First-principles data

Crystal  Symmetry  Case  Functional  Remark  Result
MgZnO$_2$  #26  Sb$_{\mathrm{Zn}}$, alloy with an ordered atomic arrangement  G₀W₀@r2SCAN + r2SCAN relaxation energies  an unsure finite-size correction; the host's gap may be too narrow; not converged with the cell's size; not checked against measurements  transition level above valence band (+3/+1) 2.26 eV
zincblende indium(III) phosphide  #216  Be$_{\mathrm{In}}$-V$_{\mathrm{P}}$, charge +2, C3v symmetry, local vibrational mode: the highest of 4 found about its light atoms, 2-fold degenerate  PBEsol at r2SCAN's lattice  the defect has a further local mode, which wasn't calculated; further local modes may be missing  harmonic wavenumber (64-site cell, one k-point) 567 cm-1
polar o-Hf$_{0.5}$Zr$_{0.5}$O$_2$ with 3.12% of the cations replaced by Sr and 1.56% of the O sites left vacant as compensation  -  epitaxial constraint: polar phase (001), biaxial strain +1%, orientation of lowest energy for this phase, 1 SQS, Zr$_{16}$Hf$_{15}$SrO$_{63}$  r2SCAN+rVV10  not checked against measurements  energy relative to the polar Pca21 film -5.7 meV per formula unit
substitutional Nb at the Ta site 1.2 Å below the Si-terminated TaSi$_2$(10$\bar{1}$2) surface  -  -  RPBE on rescaled rev-vdW-DF2 geometries  the same calculation in rev-vdW-DF2 missed its lab check on pure metals  substitution energy (Nb taken from solid Nb, Ta returned to solid Ta) -0.26 eV; segregation energy (from the like site 4.2 Å deep, negative if this site is favored) -0.03 eV
IGZO  #10  F$_{\mathrm{O}}$-Li$_{\mathrm{Zn}}$, cations ordered, O site, first shell of 3 In + 1 Zn with mean distance 2.12 Å, m$_{tot}$ = 1 μB at q = +1 and 0 μB at q = 0, metastable (not lowest-energy) state at q = +1  HISS  such values missed their lab check  vertical emission energy if radiative (electron capture at charge +1) 1.90 eV; vertical photoionization energy (hole release from charge +1) 2.15 eV
amorphous oxide with a metal composition of In:Ga:Zn = 2:3:1  -  O atom (bonded to 1 In, 1 Ga and 1 Zn; 2.71 Å from the defect) at interstitial H (charge -1; as H on metal; nearest metals In at 1.9 Å, In at 2.0 Å, Ga at 2.7 Å, In at 3.1 Å and Zn at 3.2 Å)  DFT (r2SCAN)  not checked against measurements; a learned potential made the glass; usually not the lowest form at this charge; includes a lasting rearrangement of the glass; without the cell's charged background, about 0.2 eV higher per unit of positive charge; with the core hole its sign may differ  initial-state O 1s binding-energy shift (relative to its element's mean in the defect-free film) -0.35 eV; initial-state O 1s binding-energy shift (relative to the same atom without the defect) -0.18 eV
Ta-decorated Σ7(321)/[$\bar{1}$11] STGB in fcc-Ir  -  1.21 solute atoms/nm²  DFT (PBEsol)  the same calculation in r2SCAN missed its lab check  segregation energy from its most stable site in bulk Ir (negative if bound) (most stable site) -0.19 eV
alpha-aluminium oxide  -  Cl$_{\mathrm{O}}$-Si$_{\mathrm{Al}}$, charge -1, spin 1/2, about C1 symmetry, nucleus: Cl with 3 Al at 2.13 to 2.22 Å, part of the defect, 2.71 Å from the atom with the most spin  hybrid DFT (HSE06)  the isotropic part lacks core polarization; in a test radical the isotropic part was over 25% off the all-electron value  isotropic ³⁵Cl hyperfine coupling a 44.1 MHz; axial ³⁵Cl hyperfine coupling b (A∥ = a + 2b) 4.51 MHz
zincblende gallium(III) arsenide  -  Si$_{\mathrm{As}}$-Zn$_{\mathrm{Ga}}$, S = 1/2 center, net charge -1, symmetry ~C3v  PBEsol on HSE06 geometries  -  net spin on all the As atoms 0.47 electrons; net spin on all the Ga atoms 0.16 electrons; net spin on all the Si atoms 0.27 electrons; net spin on all the Zn atoms 0.10 electrons
amorphous In-Zn-O with In:Zn = 1:2  -  Zn atom (bonded to 5 O at 1.89 to 2.25 Å), quenched, defect-free, sample ID 4  r2SCAN with semicore states  such values missed their lab check; a learned potential made the glass  quadrupole coupling C_Q of ⁶⁷Zn -31.7 MHz
α-quartz SiO2  P3221  As on Si's site next to Zr on Si's site, charge 0, spin 1/2, about C1 symmetry, nucleus: O with 1 Si at 1.63 Å, 1 As at 1.86 Å and 1 Zr at 2.84 Å, 1.86 Å from the atom with the most spin  r2SCAN on HSE06 geometries  this charge is never the stable one; in a test radical the isotropic part was over 25% off the all-electron value  isotropic ¹⁷O hyperfine coupling a -134 MHz; axial ¹⁷O hyperfine coupling b (A∥ = a + 2b) -39.3 MHz
HfSiO4  I41/amd  Ti on Hf's site next to a vacancy of Hf, charge 0, atom: Ti with 7 O at 1.84 to 2.18 Å, part of the defect  HSE06 ΔSCF on r2SCAN geometries  such values missed their lab check, which had only other elements  core-level Ti 2p binding-energy shift (relative to Ti on Hf's site at charge 0) -0.31 eV